compound, space group, system, theory, tensile stress (true) at 15% extension [GPa], tensile stress (true) at 17.5% extension [GPa], tensile stress (true) at 20% extension [GPa]
W, "Im-3m, no. 229", "ordered Mg-for-W substitution (1 per 16 W sites), W15Mg (Pm-3m), neutral cell, [100] uniaxial tension with lateral and shear stresses relaxed", r²SCAN, 27.9, 27.5, 25.9